Computed values

Compound, Case, Method, Remark, Energy of the final state with respect to the neutral dangling bond plus free HCl [eV]
"threefold-coordinated Ga with a dangling bond, bonded to two As and one O, near the interface of Al2O3 on the Ga-terminated GaAs(001) surface", "0.5 Å into the GaAs from interface 2, the lower cation-terminated (001) face of GaAs against Al2O3, total charge 0, reaction: among the atoms of Ga• + HCl, a step that breaks Ga-As, O-Al, O-Al and O-H and forms Ga-H, Al-O and O-Al", LC-ωPBE, one path at one site in one model; an end point may not be fully relaxed; may include a change elsewhere in the stack; the path dips below its end; not checked against measurements, -0.34